- HfZr4Ag (P4/mmm), neutral Zr vacancy (next to 4 Ag and 8 Zr), 24-atom cell: r2SCAN+rVV10+SOC average DOS within approximately ±0.4 eV of the Fermi level 1.105 states/eV per atom
- LaScPd2Ga2 (P-3m1), (10-10) surface, 15.4 Å film: PBEsol surface formation energy 1.6 J/m2
- Mo2CrS2Se4 (P3m1, trigonal), substitutional arsenic impurity at the selenium site (site 2 of 4), 1/16 substitution: r2SCAN+rVV10 (remark: doubtful) volumetric strain based on volume per atom 2.243 %
- alpha-WP2, substitutional scandium impurity at the tungsten site, dopant: Sc, 16.7%: r²SCAN cell parameter a 8.637 Å, b-axis length 3.238 Å, c 7.468 Å, average nearest-neighbor distance at the 11-coordinate dopant site 2.765 Å, volumetric strain based on volume per atom 3.300 %
- La2GaAl2Si3 (lanthanum gallium aluminum silicide) (Pm, monoclinic): PBEsol average DOS within approximately ±0.4 eV of the Fermi level 0.448 states/eV per atom
- Hf2Ni2AlSb (hafnium nickel aluminum antimonide) (I-42d, tetragonal): PBEsol compression modulus 141 GPa
- LiRuO3 (lithium ruthenium oxide) (R3c, rhombohedral), (11-20) facet, 5.0-Å-thick slab: PBEsol+DMFT calculated bandgap energy 0.0 eV
- MgPtAs (magnesium platinum arsenide) (F-43m, cubic), neutral magnesium-on-platinum antisite defect, 48-atom cell, μ_i = μ_i(pure element): PBEsol formation energy 1.2 eV